| compound | symmetry | system | functional | net magnetic moment μ [Bohr magnetons per atom] |
|---|---|---|---|---|
| iron cobalt aluminum carbide (FeCo2AlC) | No. 123 | +1% (100) biaxial strain | r2SCAN meta-GGA | 0.81 |